Simulation summary

BeKSb (P6₃/mmc) by GW (G0W0@PBE) -> calculated direct band gap 1.928 eV